## c-Si, Ca interstitial, charge +1, spin 1/2, about C3v symmetry, nucleus: Si with 4 Si at 2.35 to 2.36 Å, 5.98 Å from the atom with the most spin, mean of 3 alike
PBEsol on HSE06 geometries results
remark: probably depends on the cell's size
spin density integrated over the atom's Voronoi cell: 0.006 electrons